Calculations on an O atom (bonded to 2 Ga and 1 Zn; to 1 In, 2 Ga and 1 Zn without the defect; 2.96 Å from the defect) at interstitial H (charge -1; as a hydroxyl; nearest metals Zn at 2.4 Å, Zn at 2.5 Å, Zn at 2.6 Å, In at 3.3 Å and Ga at 3.4 Å) in amorphous InGaZnO4 of low density (5.53 g/cm³) with r2SCAN (remark: such values missed their lab check; a learned potential made the glass; it may ionize in a larger cell; metals trap two of the electrons, and in HSE06 such forms are almost never as stable as charge +1; includes a lasting rearrangement of the glass) yield a quadrupole coupling C_Q of ¹⁷O of 5.73 MHz and a field-gradient asymmetry η of 0.60.